r²SCAN run on Sc₂CoZn (No. 123) finished: Co quadrupolar coupling magnitude = 6.39 MHz, highest-frequency Co NQR line = 1.37 MHz, V_zz(Zn) = -2.10 ×10²¹ V/m², EFG asymmetry parameter η at the Zn site = 0.00, Zn quadrupolar coupling magnitude = 6.19 MHz, highest-frequency Zn NQR line = 1.86 MHz
HSE06 run on Cu₃AsO₄ (No. 121) finished: calculated energy gap = 0.43 eV
r²SCAN run on La4AgZn3 (P4/mmm) finished: width of the photon-energy range with hyperbolic dispersion = 0.00 eV, mean interband ε″ (800–2500 nm) = 35
r²SCAN run on Y₈P₃Se₄S (No. 166) finished: second-order elastic constant C11 = 158 GPa, second-order elastic constant C12 = 42.1 GPa, second-order elastic constant C13 = 57.6 GPa, second-order elastic constant C33 = 138 GPa, second-order elastic constant C44 = 70.9 GPa, second-order elastic constant C14 = -22.8 GPa
r2SCAN+rVV10 run on BaSr₂Eu₂Cl₁₀ (No. 139) finished: energy above the hull (EAH) = 23 meV atom⁻¹, crystal binding energy relative to isolated atoms = 4.49 eV per atom, volumetric mass density = 3.76 g/cm³
r2SCAN+rVV10 shifted to the HSE06 gap run on AlSn4Se6 (P1) finished: principal refractive index at 589 nm (13° from a) = 3.49, refractive index n for 589 nm light polarised at 27° to the c axis = 3.50, refractive index at 589 nm in a direction 22° from the b axis = 4.14
r2SCAN+rVV10 run on Cs₂Sr₂BiP (No. 99) finished: Bi quadrupolar coupling magnitude = 154 MHz, highest-frequency Bi NQR line = 25.7 MHz, V_zz(P) = 0.86 ×10²¹ V/m², EFG asymmetry parameter η at the P site = 0.00
r²SCAN run on BaLaON (No. 26) finished: band gap pressure coefficient = 36.3 meV/GPa, calculated volume deformation potential of the band gap a_V = -1.83 eV, hydrostatic bulk modulus = 50.5 GPa
r²SCAN run on Sr₃CaRh (No. 46) finished: mean atomic volume = 40.1 Å³/atom
r²SCAN run on CuCrZrS₄ (No. 74) finished: Néel temperature T_N = 68 K, magnetic transition temperature (MFA) = 99 K, Curie–Weiss temperature = -7.2 K, width of the magnon spectrum = 29 meV, maximum magnon propagation speed = 7.0 km/s, minimum magnon velocity v_min = 4.3 km/s
r²SCAN run on CeAg₂ZnF₈ (No. 2) finished: electron effective mass m* = 17.00 m_e
r²SCAN run on Mn6CN (R-3) finished: V_zz(N) = -0.66 ×10²¹ V/m², EFG asymmetry parameter η at the N site = 0.76, N quadrupolar coupling magnitude = 0.327 MHz, highest-frequency N NQR line = 0.308 MHz
r²SCAN run on LaGa4 (Imma) finished: Ga 4p orbital occupancy per atom = 1.8, E_F-referenced center of mass of the occupied Ga 4p partial DOS = -3.35 eV
r2SCAN+rVV10 run on RbPaI₂Br₈ (No. 2) finished: iodine 5p band centre (filled states only, valence band top at zero) = -1.40 eV, Br 4p orbital occupancy per atom = 5.2, bromine 4p band centre (filled states only, valence band top at zero) = -1.96 eV
HSE06 run on Cu4MgGa2Al2O4(AsO4)4 (P1) finished: calculated energy gap = 0.00 eV
r²SCAN run on Ba₄Pd₂Si₂₁ (No. 40) finished: shortest Si–Si bond length = 2.35 Å, minimum Pd–Si interatomic distance = 2.37 Å, minimum Ba–Si interatomic distance = 3.27 Å